First-principles data

rhombohedral Y$_7$CoI$_{12}$ (yttrium cobalt iodide) (R$\bar{3}$, no. 148), neutral I vacancy (V$_{I}$) (site 1 of 2), 40-atom cell, μ$_i$ = μ$_i$(pure element) | r²SCAN+rVV10 (remark: doubtful: it includes the strain energy of another functional's geometry) | formation energy 3.9 eV
fluorite ceria, neutral Ce vacancy (V$_{Ce}$), O-rich case, periodic cell with 48 atoms | PBEsol (remark: doubtful) | formation energy 6.7 eV